First-principles data

r²SCAN+rVV10 and PBEsol+U predicts that Mn<sub>3</sub>Sb<sub>4</sub>(N<sub>2</sub>H<sub>4</sub>)<sub>2</sub>(OH)<sub>2</sub>S<sub>8</sub> [P-1] has a static k value of 14.3.

r²SCAN and r²SCAN+rVV10 predicts that CaAl2Si2-type BaMg<sub>2</sub>As<sub>2</sub> has a static k value of 14.2.